| compound | symmetry | case | method | remark | result | experimental value |
|---|---|---|---|---|---|---|
| Y3SbTe2 | Immm, No. 71 | - | HSE06 hybrid DFT | - | lowest zone-center optical phonon frequency (negative if imaginary) 50.53 1/cm | - |
| Sr6Te2S3Se | C2, No. 5 | - | DFT (PBEsol) | - | lowest zone-center optical phonon frequency (negative if imaginary) 70.82 1/cm; mean high-frequency relative permittivity 5.473; orientationally averaged refractive index in the long-wavelength limit 2.340 | - |
| MgZn7S5Se3 | P3m1 | - | r2SCAN meta-GGA | - | lowest zone-center optical phonon frequency (negative if imaginary) 28.43 1/cm; orientation-averaged phonon thermal conductivity at 300 K 12.10 W/m·K; κL perpendicular to c at 300 K 13.54 W/m·K; κL,c(300 K) 9.231 W/m·K; average lattice thermal conductivity of the isotopically pure crystal at 300 K 12.68 W/m·K | - |
| Ru6AlSi | P4/mmm, No. 123 | - | PET-OMat-S (machine-learned potential) | - | lowest zone-center optical phonon frequency (negative if imaginary) -54.31 1/cm | - |
| HfRhNiSn | F-43m, No. 216 | - | HSE06 hybrid DFT | - | lowest zone-center optical phonon frequency (negative if imaginary) 60.62 1/cm | - |
| Rb4SeTe | R-3m, No. 166 | - | PET-OMat-S (machine-learned potential) | - | lowest zone-center optical phonon frequency (negative if imaginary) 36.38 1/cm | - |
| SrAs3 | C2/m, No. 12 | - | DFT (PBEsol) | - | lowest zone-center optical phonon frequency (negative if imaginary) 49.15 1/cm | - |
| Ga5AlP6 | P31m, No. 157 | - | DFT (PBEsol) | - | lowest zone-center optical phonon frequency (negative if imaginary) 77.04 1/cm; orientation-averaged phonon thermal conductivity at 300 K 62.84 W/m·K; κL perpendicular to c at 300 K 63.84 W/m·K; κL,c(300 K) 60.85 W/m·K; average lattice thermal conductivity of the isotopically pure crystal at 300 K 65.12 W/m·K | - |
| HfNb2MoC4 | P2/m, No. 10 | - | PET-OMat-S (machine-learned potential) | - | lowest zone-center optical phonon frequency (negative if imaginary) -89.53 1/cm | - |
| Pt7Zn | Fm-3m, No. 225 | - | HISS | - | lowest zone-center optical phonon frequency (negative if imaginary) 86.97 1/cm | - |
| Ga5As2Sb3 | Imm2, No. 44 | - | r2SCAN meta-GGA | - | lowest zone-center optical phonon frequency (negative if imaginary) 53.77 1/cm; orientation-averaged phonon thermal conductivity at 300 K 20.55 W/m·K; average lattice thermal conductivity of the isotopically pure crystal at 300 K 20.92 W/m·K | - |
| NbGa | Cmmm, No. 65 | - | WC | - | lowest zone-center optical phonon frequency (negative if imaginary) 79.71 1/cm | - |
| GaAl2NP2 | Imm2, No. 44 | at 1.5 gigapascals | DFT (PBEsol) | - | lowest zone-center optical phonon frequency (negative if imaginary) 128.9 1/cm; orientation-averaged phonon thermal conductivity at 300 K 26.44 W/m·K; average lattice thermal conductivity of the isotopically pure crystal at 300 K 26.92 W/m·K | - |
| MgHg2Zn3S6 | P3m1, No. 156 | - | PET-MAD-S 1.6 (machine-learned potential) | - | lowest zone-center optical phonon frequency (negative if imaginary) 21.06 1/cm | - |
| CsMgP | P4/nmm, No. 129 | - | r2SCAN meta-GGA | - | lowest zone-center optical phonon frequency (negative if imaginary) 59.50 1/cm; orientation-averaged phonon thermal conductivity at 300 K 3.378 W/m·K; κL perpendicular to c at 300 K 4.540 W/m·K; average lattice thermal conductivity of the isotopically pure crystal at 300 K 3.413 W/m·K | - |
| TaNb4N5 | Amm2, No. 38 | - | DFT (PBEsol) | - | lowest zone-center optical phonon frequency (negative if imaginary) 176.0 1/cm | - |
| BiGaF6 | R-3, No. 148 | -0.5% isotropic strain within the (11-20) plane | r2SCAN meta-GGA | - | lowest zone-center optical phonon frequency (negative if imaginary) 105.9 1/cm | - |
| RbAlSi | P-6m2, No. 187 | at the lattice parameters of CsAlSi | PET-MAD-S 1.6 (machine-learned potential) | - | lowest zone-center optical phonon frequency (negative if imaginary) 68.82 1/cm | - |
| Sn5Si3 | Cm, No. 8 | - | HSE06 hybrid DFT | - | lowest zone-center optical phonon frequency (negative if imaginary) 44.49 1/cm | - |
| Sr2HgI4 | R-3m, No. 166 | - | r2SCAN+rVV10 | - | lowest zone-center optical phonon frequency (negative if imaginary) 16.56 1/cm | - |
| BaNi2Si2 | C2/m, No. 12 | - | DFT (PBEsol) | - | lowest zone-center optical phonon frequency (negative if imaginary) 44.45 1/cm; EPC constant λ 0.246; average distance an electron travels between collisions at 300 K 8.637 nm | - |
| beta-MgAgSb | P4/nmm, No. 129 | +0.75% isotropic strain within the (100) plane | HSE06 hybrid DFT | - | lowest zone-center optical phonon frequency (negative if imaginary) 43.97 1/cm | - |
| CoRuAu2 | I-4m2, No. 119 | - | HSE12s | - | lowest zone-center optical phonon frequency (negative if imaginary) 80.87 1/cm | - |
| Sr2FeCuO6 | R-3, No. 148 | at the lattice parameters of Sr2FeAuO6 | r2SCAN meta-GGA | doubtful | lowest zone-center optical phonon frequency (negative if imaginary) 34.00 1/cm | - |
| wurtzite AlAs | - | at 4 gigapascals | DFT (PBEsol) | - | lowest zone-center optical phonon frequency (negative if imaginary) 59.70 1/cm; orientation-averaged phonon thermal conductivity at 300 K 51.95 W/m·K; κL perpendicular to c at 300 K 50.78 W/m·K; κL,c(300 K) 54.28 W/m·K; average lattice thermal conductivity of the isotopically pure crystal at 300 K 51.95 W/m·K | AlAs (F-43m) at ambient pressure: thermal conductivity 0.8 W/(cm K), or 80 W/(m K) (300 K); AlAs (sphalerite, F-43m) at ambient pressure: thermal conductivity 84 W/(m K) (300 K); AlAs (zincblende, F-43m) at ambient pressure: thermal conductivity 0.91 W/(cm K), or 91 W/(m K) (300 K) |
| A15 V3Ir | - | - | DFT (PBEsol) | - | lowest zone-center optical phonon frequency (negative if imaginary) 136.6 1/cm | - |
| Föppl-structure LiO | - | +1% isotropic strain within the (11-20) plane | DFT (PBEsol) | - | lowest zone-center optical phonon frequency (negative if imaginary) 119.9 1/cm; mean high-frequency relative permittivity 3.142; orientationally averaged refractive index in the long-wavelength limit 1.772 | - |
| Cu2Co2PtNi | P4/mmm, No. 123 | -0.5% isotropic strain within the (001) plane | DFT (PBEsol) | - | lowest zone-center optical phonon frequency (negative if imaginary) 88.16 1/cm | - |
| GaAl4P5 | I-4 | +0.5% biaxial strain in the (110) plane | DFT (PBEsol) | - | lowest zone-center optical phonon frequency (negative if imaginary) 131.5 1/cm; mean high-frequency relative permittivity 8.746; orientationally averaged refractive index in the long-wavelength limit 2.958 | - |
| cinnabar (HgS) | P3221, No. 154 | +3% (0001) biaxial strain, out-of-plane dimension fixed | PET-OMAD-S+D3(BJ) (machine-learned potential) | - | lowest zone-center optical phonon frequency (negative if imaginary) 33.07 1/cm | - |
| SrMnF6 | R-3m, No. 166 | - | HSE06 hybrid DFT | - | lowest zone-center optical phonon frequency (negative if imaginary) 12.37 1/cm | - |
| SbOCl2Br | C2/m, No. 12 | - | vdW-DF-C09 | - | lowest zone-center optical phonon frequency (negative if imaginary) 37.90 1/cm | - |